DFT results

r2SCAN meta-GGA run on In3B3P5As [P3m1, trigonal], Ga_B defect (next to 3 As and 1 P), sublattice concentration 1/9 finished: density of states within about 0.4 eV of the Fermi energy = 0.069 states/eV per atom
r2SCAN+SOC run on Sr3Mg4Au4 [Immm] finished: density of states within about 0.4 eV of the Fermi energy = 0.454 states/eV per atom
r2SCAN+SOC run on Pd5Pt3 [R-3m, rhombohedral], neutral V_Pd defect (site 1 of 3), cell size N_atoms = 32 finished: density of states within about 0.4 eV of the Fermi energy = 1.434 states/eV per atom
GGA-PBEsol run on Heusler Co2MnGe, Cr_Co defect, sublattice concentration 1/16 (remark: doubtful) finished: density of states within about 0.4 eV of the Fermi energy = 0.402 states/eV per atom, spin polarization near the Fermi level = 56.39 %, total spin magnetic moment of the cell = 37 μB, largest local spin magnetic moment μ_spin = 3.028 μB
SOGGA run on MoWSnSe6 [Cm, monoclinic] finished: density of states within about 0.4 eV of the Fermi energy = 0.285 states/eV per atom
SCAN+rVV10 run on D03 AlV3, neutral vanadium antisite on the Al site, cell size N_atoms = 32 (remark: doubtful: the average over energy may be far from the value at the Fermi level itself, and can even change the other way) finished: density of states within about 0.4 eV of the Fermi energy = 1.021 states/eV per atom
HISS run on α′-InAg3 (remark: doubtful) finished: density of states within about 0.4 eV of the Fermi energy = 0.272 states/eV per atom
r2SCAN meta-GGA run on Ti4MnSe8 [I-4m2], neutral Se vacancy (3-fold site), 26-atom cell finished: density of states within about 0.4 eV of the Fermi energy = 0.357 states/eV per atom, spin polarization near the Fermi level = 76.46 %, total spin magnetic moment of the cell = 16 μB, largest local spin magnetic moment μ_spin = 4.325 μB
DFT-LDA run on CaCs4F5 [I4/m, tetragonal], neutral Ca_i defect, cell size N_atoms = 30 finished: density of states within about 0.4 eV of the Fermi energy = 0.207 states/eV per atom
TM run on Nb5Si3 [Fmmm], Mg substituting for Nb (11-fold site), 1 in 20 finished: density of states within about 0.4 eV of the Fermi energy = 0.392 states/eV per atom
HSE03 run on CuPd6Nb [P4/mmm, tetragonal], neutral Pd_Cu defect, cell size N_atoms = 32 finished: density of states within about 0.4 eV of the Fermi energy = 0.568 states/eV per atom
r2SCAN+SOC run on tetragonal yttrium dicarbide [I4/mmm, tetragonal], P_C defect, sublattice concentration 1/16 finished: density of states within about 0.4 eV of the Fermi energy = 0.244 states/eV per atom
SOGGA run on SnGaY2Ge [P2_1/m, monoclinic], neutral V_Y defect, cell size N_atoms = 30 finished: density of states within about 0.4 eV of the Fermi energy = 0.584 states/eV per atom
r2SCAN meta-GGA run on Al2Cu4NiTi [Pmmm, orthorhombic], biaxially strained by +1% in the (010) plane (tetragonal {100}) finished: density of states within about 0.4 eV of the Fermi energy = 0.543 states/eV per atom
GGA-PBEsol run on CuPd3O6 [R3, rhombohedral], neutral V_Cu defect, cell size N_atoms = 40 finished: density of states within about 0.4 eV of the Fermi energy = 0.494 states/eV per atom
HSE06 hybrid DFT run on fct PtCo, Sc_Pt defect, sublattice concentration 1/16 (remark: doubtful: the cell isn't fully relaxed) finished: density of states within about 0.4 eV of the Fermi energy = 0.328 states/eV per atom, spin polarization near the Fermi level = -38.42 %, total spin magnetic moment of the cell = 40.66 μB, largest local spin magnetic moment μ_spin = 2.450 μB
HISS run on Cu3AsS4 [P-43m], Pd substituting for Cu, 8.33% Pd finished: density of states within about 0.4 eV of the Fermi energy = 0.091 states/eV per atom
HSE06 hybrid DFT run on SnMo3S4Se4 [P3m1, trigonal], As_S defect (site 2 of 4), sublattice concentration 1/12 finished: density of states within about 0.4 eV of the Fermi energy = 0.139 states/eV per atom
WC run on Cr3Si-type PtMo3, Sn_Pt defect, sublattice concentration 1/8 finished: density of states within about 0.4 eV of the Fermi energy = 0.942 states/eV per atom
r2SCAN meta-GGA run on ordered Sn0.25Ge0.75 [R3m, rhombohedral], neutral V_Sn defect (site 2 of 2), cell size N_atoms = 32 finished: density of states within about 0.4 eV of the Fermi energy = 0.213 states/eV per atom
r2SCAN+rVV10 run on delafossite CoPdO2 [R-3m, rhombohedral], Be_Co defect, sublattice concentration 1/7 finished: density of states within about 0.4 eV of the Fermi energy = 0.232 states/eV per atom
GGA-PBEsol run on CaYAgIn [F-43m], Si substituting for In, 1 in 8 finished: density of states within about 0.4 eV of the Fermi energy = 0.524 states/eV per atom
r2SCAN meta-GGA run on SnNbTi2 [P4/mmm, tetragonal] finished: density of states within about 0.4 eV of the Fermi energy = 0.834 states/eV per atom
HSE06 hybrid DFT run on Au2TaZr7C4As2 [Cm, monoclinic], dopants far apart finished: density of states within about 0.4 eV of the Fermi energy = 0.417 states/eV per atom